First-principles data

Q: What does Meep, on r²SCAN+U with the gap of HSE06 give for Ruddlesden–Popper Sr3V2O7 (space group I4/mmm)?
A: The extinction ratio of the wire-grid polariser at a wavelength of 193 nm is 36.4 dB and the wire-grid transmittance T at λ = 193 nm is 29 %.

Task: estimate the an index that was given by hand result for ErZrMn4Si4 (space group P4/mmm) (gap: HSE06, wavelength: 193, period: 100, width: 30, height: 150) (remark: with an index that was given by hand).
Answer: extinction ratio of the wire-grid polariser at a wavelength of 193 nm 22.0 dB, wire-grid transmittance T at λ = 193 nm 33 %, n (film, λ = 193 nm) 1.80 and optical constant k of the film at 193 nm 2.54

Q: What does Meep, on r²SCAN+rVV10 with the gap of HSE06 give for Cr2F5 (space group C2/c)?
A: The extinction ratio of the wire-grid polariser at a wavelength of 193 nm is 1.0 dB and the wire-grid transmittance T at λ = 193 nm is 89 %.

Q: What does Meep, on r²SCAN+rVV10 with the gap of HSE06 give for InSbSe (space group P-3m1)?
A: The extinction ratio of the wire-grid polariser at a wavelength of 193 nm is 15.3 dB and the wire-grid transmittance T at λ = 193 nm is 29 %.

Task: estimate the Meep, on r²SCAN with the gap of HSE06 result for Ti3GeO8 (space group P2/m).
Answer: extinction ratio of the wire-grid polariser at a wavelength of 193 nm 24.8 dB and wire-grid transmittance T at λ = 193 nm 29 %

Q: What does Meep, on r²SCAN+rVV10 give for NaCl-type InTe?
A: The extinction ratio of the wire-grid polariser at a wavelength of 193 nm is 14.1 dB and the wire-grid transmittance T at λ = 193 nm is 25 %.

Task: estimate the Meep, on r²SCAN result for YAuAl (space group Pnma) (gap: HSE06, wavelength: 193, period: 100, width: 30, height: 150).
Answer: extinction ratio of the wire-grid polariser at a wavelength of 193 nm 19.6 dB and wire-grid transmittance T at λ = 193 nm 30 %

Q: What does Meep, on r²SCAN give for Ta (space group R-3m)?
A: The extinction ratio of the wire-grid polariser at a wavelength of 193 nm is 24.8 dB and the wire-grid transmittance T at λ = 193 nm is 34 %.